Within r2SCAN+rVV10, anti-NiAs-type NbN is found to have a DOS within ~0.2 eV of E_F of 0.182 states/eV per atom and a mean Fermi speed of 4.534 10⁵ m/s.
Within DFT-HSE06, ordered Cd0.4Zn0.6S0.8Se0.2 in I-4m2, #119 is found to have a volume of 22.6 Å3/atom.
Ba2IrZnN in P4/mmm, #123 was studied in BEEF-vdW, where its calculated electronic band gap equals 0.00 eV.
Na2CaHfTe4 in P2/m, #10 (under biaxial strain of -0.8% in the (001) plane) was studied in DFT-HSE06 (remark: without LO-TO splitting), where its highest phonon wavenumber at q = 0 (without LO–TO splitting) equals 212 cm-1.
Within DFT-PBEsol, La3Te2S in P-3m1, #164 (pressurized to 6 GPa) is found to have a volume of 27.6 Å3/atom.
Sr2AuSb in P4/mmm, #123 was studied in PET-OMat-S (machine-learned potential), where its volume equals 31.2 Å3/atom.
Cu4Si in I4/m, #87 (uniaxial strain ε = +0.75% along [001]) was studied in optB88-vdW, where its volume equals 12.1 Å3/atom.
Within SevenNet-l3i5 (machine-learned potential), IrAg2Co3 in P2/m, #10 is found to have a lowest zone-centre optic mode frequency (negative when imaginary) of -37.19 cm-1.